Task: estimate the CCSD(T)//ωB97X-D3(BJ) result for the gas-phase dissociative electron attachment e⁻ + BMe(NMe2)2 → B(NMe2)2 + CH3⁻ (remark: not checked against measurements).
Answer: 0 K thermochemical threshold energy 4.21 eV

Q: What does DFT-PBEsol give for sulfur at the coincidence-lattice interface of molybdenum (110) with the nitrogen-terminated (0001) face of WC-type TaN (one solute atom per 1.05 nm², matched at 15:14 surface cells, rotated by 0.4°, TaN strained by 1.4% and -0.7%) (remark: the same calculation in r2SCAN missed its lab check; an idealized interface, with no sites tried inside the TaN; the fracture surfaces are metastable)?
A: The change in ideal work of separation per segregant atom, Rice-Wang thermodynamic model, segregant on the TaN fracture surface (negative if embrittling) is -1.50 eV.